Simulation summary

clean InP(110) surface, Cl atom (in Cl3Ti; bonded to Ti; one of 3 alike) of the adsorbed product of the step TiCl4 → TiCl3* + Cl*, adsorbed at an areal density of 0.68/nm² by r2SCAN ΔSCF on r2SCAN+rVV10 geometries (remark: not checked against measurements; the product may have lower forms) => chemical shift ΔEb of the chlorine 2p3/2 binding energy relative to chlorine bonded to titanium in TiCl4 vapour -1.58 eV, Cl 2p3/2 BE shift, initial-state part (reference: Cl bonded to Ti in gas-phase TiCl4) 0.28 eV, final-state relaxation contribution to the Cl 2p3/2 chemical shift from chlorine bonded to titanium in the free TiCl4 molecule -1.86 eV
α-cristobalite SiO2(101) with 4.9 NH2 per nm², Cl atom (in Cl5Si2; bonded to Si; one of 5 alike) of the adsorbed product of the step N-H* + Si2Cl6 → N-Si(SiCl3)Cl2* + HCl (SiCl3 = trichlorosilyl), coverage 0.61 per nm² by PBEsol ΔSCF on r2SCAN+rVV10 geometries (remark: not checked against measurements; one of several forms of this termination; the surface is metastable, as it has a lower form; the product may have lower forms) => chemical shift ΔEb of the chlorine 2p3/2 binding energy relative to chlorine bonded to silicon in Si2Cl6 vapour -1.59 eV
uncovered (111) face of copper, Cl atom (bonded to 3 Cu of the surface) of reacted WO2Cl2 (split into ClO2W (on Cu) and Cl (on Cu)), adsorbed at an areal density of 1.14/nm² by r2SCAN ΔSCF on r2SCAN+rVV10 geometries (remark: not checked against measurements; other products may be lower) => Cl 2p3/2 BE shift (after adding the work function of the surface without adsorbates, reference: Cl attached to W in WO2Cl2 vapor) -3.73 eV, Cl 2p3/2 BE shift, initial-state part (adsorbate-free surface WF added, reference: Cl bonded to W in gas-phase WO2Cl2) -0.71 eV, electronic relaxation part of the work-function-corrected chlorine 2p3/2 XPS shift vs. Cl attached to W in WO2Cl2 vapour (Φ of the adsorbate-free surface added) -3.02 eV
bare GaN(10-10), Cl atom (in Cl2HSi; bonded to Si) of reacted SiHCl3 (split into Cl2HSi (on Ga and N) and Cl (on Ga)), coverage 1.01 per nm² by PBEsol ΔSCF on r2SCAN+rVV10 geometries (remark: not checked against measurements; other products may be lower) => chemical shift ΔEb of the chlorine 2p3/2 binding energy relative to chlorine bonded to silicon in SiHCl3 vapour -1.73 eV
clean Cu2O(111) surface, Cl atom (bonded to Cu of the surface) of reacted SiH2Cl2 (split into ClH2Si (on Cu and O) and Cl (on Cu)), adsorbed at an areal density of 0.81/nm² by PBEsol ΔSCF on r2SCAN+rVV10 geometries (remark: not checked against measurements; another termination may be more stable; the surface is metastable, as it has a lower form; includes a rearrangement of the slab; other products may be lower) => chemical shift ΔEb of the chlorine 2p3/2 binding energy relative to chlorine bonded to silicon in SiH2Cl2 vapour -3.02 eV
bare α-Al2O3(0001), Cl atom (bonded to In, and to Al of the surface; one of 3 alike) of intact adsorbed InCl3, coverage 0.73 per nm² by HSE06 ΔSCF on r2SCAN+rVV10 geometries (remark: not checked against measurements) => chemical shift ΔEb of the chlorine 2p3/2 binding energy relative to chlorine bonded to indium in InCl3 vapour -0.68 eV
hydroxylated anatase TiO2(001) surface (4.7 terminal OH/nm²), Cl atom (bonded to Ti; accepting an H bond from O; one of 2 alike) of intact adsorbed TiCl4, adsorbed at an areal density of 0.78/nm² by r2SCAN ΔSCF on r2SCAN+rVV10 geometries (remark: not checked against measurements; the real surface's full reconstruction is left out; a bond of the surface opens) => chemical shift ΔEb of the chlorine 2p3/2 binding energy relative to chlorine bonded to titanium in TiCl4 vapour -1.74 eV, Cl 2p3/2 BE shift, initial-state part (reference: Cl bonded to Ti in gas-phase TiCl4) -0.57 eV, final-state relaxation contribution to the Cl 2p3/2 chemical shift from chlorine bonded to titanium in the free TiCl4 molecule -1.17 eV
clean monoclinic HfO2(001) slab, Cl atom (bonded to O of the surface) of reacted Cl2 (split into Cl (on Hf) and Cl (on O)), adsorbed at an areal density of 0.95/nm² by PBEsol ΔSCF on r2SCAN+rVV10 geometries (remark: not checked against measurements; the surface is metastable, as it has a lower form; other products may be lower; less sure, as electrons probably drifted into a level that the hole pulls down) => Cl 2p3/2 core-level shift with respect to Cl bound to another Cl in gaseous Cl2 -1.50 eV
uncovered (111) face of iridium, Cl atom (bonded to Ge) of intact adsorbed GeCl4, adsorbed at an areal density of 0.98/nm² by RPBE ΔSCF on r2SCAN+rVV10 geometries (remark: not checked against measurements; partly dissociated, with a bond stretched by over 18%; at best metastable, as a reacted form is lower; a charge-transfer final state, so the main line may lie higher) => Cl 2p3/2 BE shift (after adding the work function of the surface without adsorbates, reference: Cl attached to Ge in GeCl4 vapor) -2.90 eV
bare Co(0001), Cl atom (in Cl4Ta; bonded to Ta, and to 2 Co of the surface; one of 2 alike) of the adsorbed product of the step TaCl5 → TaCl4* + Cl*, coverage 1.19 per nm² by RPBE ΔSCF on r2SCAN+rVV10 geometries (remark: not checked against measurements; the product may have lower forms) => ΔEB(Cl 2p3/2) + Φ(adsorbate-free surface), relative to the average over 5 Cl bonded to Ta in gaseous TaCl5 -2.07 eV
bare bixbyite In2O3(111), Cl atom (in Cl4Ta; bonded to Ta, and to In of the surface; Cl-Ta 2.55 Å, Cl-surface In 2.51 Å) of reacted TaCl5 (split into Cl4Ta (on In and O) and Cl (on In)), coverage 0.56 per nm² by PBEsol ΔSCF on r2SCAN+rVV10 geometries (remark: not checked against measurements; other products may be lower) => Cl 2p3/2 CLS relative to gas-phase TaCl5 (Cl bonded to Ta, averaged over 5 atoms) -1.86 eV
bare monoclinic ZrO2(001), Cl atom (bonded to 2 Zr of the surface) of reacted SiMe3Cl (split into C3H9Si (on O) and Cl (on Zr)), coverage 0.93 per nm² by HSE06 ΔSCF on r2SCAN+rVV10 geometries (remark: not checked against measurements; the surface is metastable, as it has a lower form; other products may be lower) => ΔBE(Cl 2p3/2) relative to gas-phase (CH3)3SiCl (Cl bonded to Si) -1.16 eV
uncovered (111) face of palladium, Cl atom (in Cl4W; bonded to W, and to Pd of the surface; one of 3 alike) of the adsorbed product of the step WCl5 → WCl4* + Cl*, adsorbed at an areal density of 0.95/nm² by r2SCAN ΔSCF on r2SCAN+rVV10 geometries (remark: not checked against measurements; the product may have lower forms) => Cl 2p3/2 BE shift (after adding the work function of the surface without adsorbates, reference: Cl attached to H in HCl vapor) -3.95 eV, Cl 2p3/2 BE shift, initial-state part (adsorbate-free surface WF added, reference: Cl bonded to H in gas-phase HCl) 0.50 eV, electronic relaxation part of the work-function-corrected chlorine 2p3/2 XPS shift vs. Cl attached to H in HCl vapour (Φ of the adsorbate-free surface added) -4.45 eV